Simulation summary

1. O8 Sc1 V2 Y1 (I-4): LDA+U energy of mixing from ScVO4 and YVO4 in the I41/a structure 12.61 meV/atom